β-Si3N4, C(Si)–V(N) complex, on the N site with 3 Si neighbours at a mean 1.74 Å, net spin 1 μB at charge -2 and 0 μB at charge -3, in a metastable form at charge -2
functional: r2SCAN meta-GGA
remark: it has rearranged away from the named sites; the same atoms are lower as another defect
ΔQ (-2/-3): 1.68 amu^½ Å
largest atom displacement on changing charge state, -2/-3: 0.26 Å